First-principles data

compound & case & theory & remark & result \\
\hline
gaseous BMe(NMe2) & name: (dimethylamido)(methyl)boron & r²SCAN-D4//ωB97X-D3(BJ) & not checked against measurements; more diffuse functions might bind the anion more; the ion is at best metastable & adiabatic EA -0.28 eV; vertical photodetachment energy of the anion -0.08 eV \\
gaseous AlMe2(NHtBu) & name: (tert-butylamido)dimethylaluminium & r²SCAN-D4//ωB97X-D3(BJ) & not checked against measurements; the ion is at best metastable & adiabatic EA -0.08 eV; vertical photodetachment energy of the anion 0.57 eV \\
gaseous SiF3(OEt) & name: ethoxytrifluorosilane & r²SCAN-D4//ωB97X-D3(BJ) & not checked against measurements; the ion is at best metastable; a dipole-bound anion wouldn't show in this basis & adiabatic EA -0.57 eV \\
gaseous ScCl(NEtMe) & name: chloro(ethylmethylamido)scandium & ωB97M-V//ωB97X-D3(BJ) & not checked against measurements & EA_ad (rearranged anion structure) 0.86 eV \\
gaseous IrCp(CO)(PH3) & name: carbonyl(cyclopentadienyl)(phosphine)iridium & r²SCAN-D4//ωB97X-D3(BJ) & not checked against measurements; the ion is at best metastable; a dipole-bound anion wouldn't show in this basis & adiabatic EA 0.13 eV \\
gaseous SiH(CF3) & name: hydrido(trifluoromethyl)silicon & ωB97M-V//ωB97X-D3(BJ) & - & adiabatic EA 1.65 eV \\
gaseous SnCl2(OSiMe3) & name: dichloro(trimethylsiloxo)tin & ωB97M-V//ωB97X-D3(BJ) & not checked against measurements & adiabatic EA 3.97 eV \\
gaseous ZnEt(OMe2) & name: (dimethyl ether)(ethyl)zinc & ωB97M-V//ωB97X-D3(BJ) & not checked against measurements & adiabatic electron affinity (AEA) with the anion as a loose complex of fragments 0.79 eV \\
gaseous HfF4(PMe3) & name: tetrafluoro(trimethylphosphine)hafnium & B2GP-PLYP-D3(BJ)//ωB97X-D3(BJ) & not checked against measurements; the ion is at best metastable; a dipole-bound anion wouldn't show in this basis & adiabatic EA -0.19 eV \\
gaseous SiF3(NMe3) & name: trifluoro(trimethylamine)silicon & ωB97M-V//ωB97X-D3(BJ) & not checked against measurements & adiabatic electron affinity (AEA) with the anion as a loose complex of fragments 2.04 eV \\
gaseous CH2FBr & name: bromofluoromethane & CCSD(T)//ωB97X-D3(BJ) & not checked against measurements & adiabatic electron affinity (AEA) with the anion as a loose complex of fragments 0.67 eV; vertical detachment energy (VDE) of the anion as a loosely bound fragment complex 3.59 eV \\
gaseous RhBr4 & name: rhodium tetrabromide & CCSD(T)//ωB97X-D3(BJ) & not checked against measurements; a ground state's spin is unsure & adiabatic EA 4.45 eV; vertical photodetachment energy of the anion 4.87 eV \\
gaseous SiF3I & name: trifluoroiodosilane & B2GP-PLYP-D3(BJ)//ωB97X-D3(BJ) & not checked against measurements & adiabatic EA 0.69 eV; vertical photodetachment energy of the anion 2.62 eV \\
gaseous P(OH)2 & name: dihydroxophosphorus & ωB97M-V//ωB97X-D3(BJ) & not checked against measurements; a ground state's spin is unsure & adiabatic electron affinity (AEA) with the anion as a loose complex of fragments 0.51 eV; vertical detachment energy (VDE) of the anion as a loosely bound fragment complex 1.78 eV \\
gaseous MnH(CO)5 & name: pentacarbonylhydridomanganese & r²SCAN-D4//ωB97X-D3(BJ) & not checked against measurements & adiabatic EA 0.72 eV; vertical photodetachment energy of the anion 2.25 eV \\
gaseous SnCl3(thf) & name: trichloro(tetrahydrofuran)tin & ωB97M-V//ωB97X-D3(BJ) & not checked against measurements & adiabatic electron affinity (AEA) with the anion as a loose complex of fragments 3.79 eV \\